DFT results

tetragonal YAg2Ge2 [I4/mmm] / r²SCAN / CIELAB lightness L* 74 / a* coordinate in CIELAB color space 0.00 / CIE 1976 b* coordinate 0.00 / metric chroma C*ab 0.00
tetragonal Mg2NiIr3Si4 [P-4m2] / r²SCAN / CIELAB lightness L* 81 / a* coordinate in CIELAB color space -2 / CIE 1976 b* coordinate 0.00 / metric chroma C*ab 2
tetragonal InSn3Te4 [P4/mmm] / r²SCAN+rVV10 / CIELAB lightness L* 86 / a* coordinate in CIELAB color space 3 / CIE 1976 b* coordinate 1 / metric chroma C*ab 3
Ca2Cu5Ga4 [Fmmm] / r²SCAN / CIELAB lightness L* 82 / a* coordinate in CIELAB color space -2 / CIE 1976 b* coordinate 8 / metric chroma C*ab 8
hexagonal CaPtSn [P-62m] / r²SCAN / CIELAB lightness L* 79 / a* coordinate in CIELAB color space -6 / CIE 1976 b* coordinate 8 / metric chroma C*ab 10
Mg2Ru12P7 [P-6] / r²SCAN / CIELAB lightness L* 78 / a* coordinate in CIELAB color space 0.00 / CIE 1976 b* coordinate -1 / metric chroma C*ab 1
tetragonal Nb5Al2Sb [I4/mcm] / r²SCAN / CIELAB lightness L* 77 / a* coordinate in CIELAB color space 1 / CIE 1976 b* coordinate 0.00 / metric chroma C*ab 1
cubic Y2RuCu [Fm-3m] / r²SCAN / CIELAB lightness L* 76 / a* coordinate in CIELAB color space 1 / CIE 1976 b* coordinate 4 / metric chroma C*ab 4
tetragonal Pt2SbS4 [I41/a] / r²SCAN / CIELAB lightness L* 70 / a* coordinate in CIELAB color space 1 / CIE 1976 b* coordinate -6 / metric chroma C*ab 6
hexagonal Sc4SnC2S [P-6m2] / r²SCAN / CIELAB lightness L* 73 / a* coordinate in CIELAB color space -1 / CIE 1976 b* coordinate 10 / metric chroma C*ab 10
ScRh3P2 [C2/m] / r²SCAN / CIELAB lightness L* 77 / a* coordinate in CIELAB color space -1 / CIE 1976 b* coordinate 3 / metric chroma C*ab 3
MoSi2-type Ti2Zn / r²SCAN / CIELAB lightness L* 81 / a* coordinate in CIELAB color space 0.00 / CIE 1976 b* coordinate 6 / metric chroma C*ab 6
MgPt2Zn2Ga2 [R-3m] / r²SCAN / CIELAB lightness L* 83 / a* coordinate in CIELAB color space 10 / CIE 1976 b* coordinate 18 / metric chroma C*ab 20
tetragonal Ti3Zn [I4/mmm] / r²SCAN / CIELAB lightness L* 80 / a* coordinate in CIELAB color space 2 / CIE 1976 b* coordinate 4 / metric chroma C*ab 4
Ca3Ag2Ge4 [C2/m] / r²SCAN / CIELAB lightness L* 69 / a* coordinate in CIELAB color space 6 / CIE 1976 b* coordinate -9 / metric chroma C*ab 11
tetragonal ScMgCu4Zn2 [P4/mmm] / r²SCAN / CIELAB lightness L* 82 / a* coordinate in CIELAB color space -1 / CIE 1976 b* coordinate 11 / metric chroma C*ab 11
tetragonal ZrTi2InB [P4/mmm] / r²SCAN / CIELAB lightness L* 79 / a* coordinate in CIELAB color space -5 / CIE 1976 b* coordinate 1 / metric chroma C*ab 5
monoclinic SrLaPd2 [P21/m] / r²SCAN / CIELAB lightness L* 74 / a* coordinate in CIELAB color space 1 / CIE 1976 b* coordinate 4 / metric chroma C*ab 4
tetragonal ordered LaNi2Ge1.5Si0.5 [P-4m2] / r²SCAN / CIELAB lightness L* 73 / a* coordinate in CIELAB color space -3 / CIE 1976 b* coordinate 6 / metric chroma C*ab 7
Ca2Ir3CuSn4 [P-4m2] / r²SCAN / CIELAB lightness L* 78 / a* coordinate in CIELAB color space 2 / CIE 1976 b* coordinate 8 / metric chroma C*ab 9
tetragonal La2Pd3AuAs4 [P-4m2] / r²SCAN / CIELAB lightness L* 74 / a* coordinate in CIELAB color space -1 / CIE 1976 b* coordinate -1 / metric chroma C*ab 2
orthorhombic Ba8IrPdPt2 [Cmmm] / r²SCAN / CIELAB lightness L* 68 / a* coordinate in CIELAB color space 6 / CIE 1976 b* coordinate 10 / metric chroma C*ab 12
monoclinic In4Se3S2 [C2/m] / r²SCAN+rVV10 / CIELAB lightness L* 54 / a* coordinate in CIELAB color space -6 / CIE 1976 b* coordinate -13 / metric chroma C*ab 14
Cu4Zn5Al [C2/m] / r²SCAN / CIELAB lightness L* 88 / a* coordinate in CIELAB color space 1 / CIE 1976 b* coordinate 8 / metric chroma C*ab 8
Ca2AuSn2 [C2/m] / r²SCAN / CIELAB lightness L* 76 / a* coordinate in CIELAB color space 2 / CIE 1976 b* coordinate -3 / metric chroma C*ab 3
tetragonal WPd9Cu2 [P4/mmm] / r²SCAN / CIELAB lightness L* 84 / a* coordinate in CIELAB color space 2 / CIE 1976 b* coordinate 3 / metric chroma C*ab 3
orthorhombic Mg2AuZn3 [Fmmm] / r²SCAN / CIELAB lightness L* 86 / a* coordinate in CIELAB color space 1 / CIE 1976 b* coordinate -6 / metric chroma C*ab 6
CaY2Ga6 [P6/mmm] / r²SCAN / CIELAB lightness L* 74 / a* coordinate in CIELAB color space 5 / CIE 1976 b* coordinate 9 / metric chroma C*ab 11
NdPt3B [P4mm] / r²SCAN / CIELAB lightness L* 82 / a* coordinate in CIELAB color space 3 / CIE 1976 b* coordinate 3 / metric chroma C*ab 4
trigonal PdAg6Zn10 [P-31m] / r²SCAN / CIELAB lightness L* 87 / a* coordinate in CIELAB color space 4 / CIE 1976 b* coordinate 1 / metric chroma C*ab 4
Ca2Ni2Sn3 [C2/m] / r²SCAN / CIELAB lightness L* 77 / a* coordinate in CIELAB color space -2 / CIE 1976 b* coordinate 8 / metric chroma C*ab 8
orthorhombic LaScCu3 [Cmcm] / r²SCAN / CIELAB lightness L* 81 / a* coordinate in CIELAB color space 5 / CIE 1976 b* coordinate 20 / metric chroma C*ab 20